Task: estimate the r2SCAN+rVV10 result for the band of the C-C stretch of CH3 bonded to C (the lower in wavenumber of 2 such; 2 modes per cell) at the reacting site after the step O-SiMe3* + [AlMe2(OiPr)]2 → O-Al2Me3(OiPr)2* + SiMe4 (earlier: SiMe3(NMe2) binds at O-H and loses NMe2 as HNMe2) on α-cristobalite SiO2(101) with 4.9 single silanols per nm² (1.6 nm² cell) (remark: such values missed their lab check in r2SCAN+rVV10; the product may have lower forms).
Answer: ν̃_harm of the band's lowest-wavenumber component 852 cm-1 and position of the band's highest-lying mode in the harmonic approximation 870 cm-1